DFT results

Crystal; Symmetry; System; Method; Remark; Result
YCl; R-3m, no. 166; two-dimensional (2D) nanosheet, 1-layer slab; LDA; doubtful: it includes the strain energy of another functional's geometry; formation energy per atom -1.61 eV atom⁻¹
Mg2HfSiAs4; I-4, no. 82; Ga_Si defect, 1 in every 4 substituted; PET-OMat-S (machine-learned potential); -; energy of substitution 0.01 eV
WGeSi; I4mm, no. 107; As_Si defect, 1 in every 9 substituted; PBE; -; density of states N(E) averaged over approximately EF ± 0.4 eV 0.217 states/eV per atom
CrSe2; P63/mmc, no. 194; neutral V_Se defect, 24-atom supercell at +1% (0001) epitaxial strain; rev-vdW-DF2; doubtful; "mean outward relaxation of the nearest neighbours around the defect 0.167 Å; maximum host-atom displacement 0.245 Å"